r²SCAN predicts that N₂NbY (Pnma, orthorhombic) has an E_form of -1.61 eV/atom.